Computed values

When the gas-phase dissociation ZrCl4(NCMe) → ZrCl3(NCMe) + Cl (NCMe: acetonitrile) is calculated with B2GP-PLYP-D3(BJ)//ωB97X-D3(BJ) (remark: not checked against measurements), the ΔE<sub>diss</sub>(0 K) is 4.74 eV.